DFT results

Calculations on the Ti<sub>Y</sub> defect in ThSi2-type Si<sub>2</sub>Y (sublattice concentration 1/10) with r2SCAN yield an electronic density of states near the Fermi level (within about 0.4 eV) of 0.433 states/eV per atom. With HSE06, we obtain for rhombohedral tin oxide (Sn<sub>2</sub>O<sub>3</sub>) [R-3, No. 148] an energy at which optical absorption first reaches 10 per micrometre of 3.717 eV, a reflectivity at 589 nm of 13.52 %, a refractive index at 589 nm of 2.163, an optical extinction coefficient at a wavelength of 589 nm of 0.000, a refractive index at 193 nm of 1.775 and an optical extinction coefficient at a wavelength of 193 nm of 0.810. Calculations on the neutral Ga<sub>Pd</sub> defect (9-fold site) in monoclinic Y-Pd-Ga compound Y<sub>3</sub>Pd<sub>4</sub>Ga<sub>4</sub> [C2/m, No. 12] (33 atoms/cell) with PBEsol (remark: doubtful: the average over energy may be far from the value at the Fermi level itself, and can even change the other way) yield an electronic density of states near the Fermi level (within about 0.4 eV) of 0.548 states/eV per atom. Calculations on the Li<sub>Ti</sub> defect (next to 9 Pd and 5 Ti) in tetragonal Ti-Pd compound Ti<sub>3</sub>Pd<sub>5</sub> [P4/mmm, No. 123] (sublattice concentration 1/12) with PET-OMat-S (machine-learned potential) yield a substitutional energy of 0.5 eV. Calculations on monoclinic Mg-Y-Ru compound Mg<sub>3</sub>Y<sub>4</sub>Ru<sub>2</sub>(110) [P2/m, No. 10] (10.2 Å slab) with HSE06 (remark: doubtful: it includes the strain energy of another functional's geometry) yield an E<sub>surf</sub> of 1.2 J/m². With r2SCAN, we obtain for the (10-10) facet of hexagonal titanium aluminum nitride (Ti<sub>2</sub>AlN) [P6<sub>3</sub>/mmc, No. 194] (12.8 Å slab) an electron work function of 3.9 eV. Calculations on the neutral Al<sub>Pd</sub> defect in hexagonal Ba-Pd-Al compound BaPd<sub>2</sub>Al<sub>9</sub> [P6/mmm, No. 191] (24-atom simulation cell, with respect to the elemental phases) with MS2 (remark: doubtful: it includes the strain energy of another functional's geometry) yield a defect formation enthalpy ΔH<sub>f</sub> of 3.3 eV. Calculations on Au substituting for Co (next to 4 Co, 4 Pd and 4 Pt) in Co5Pt3Pd2 [P4/mmm] (10% Au) with r2SCAN (remark: doubtful: the cells may be in different spin or electronic states, so their differences needn't come from the stated change) yield a lattice parameter a of 2.703 Å and a c of 18.68 Å.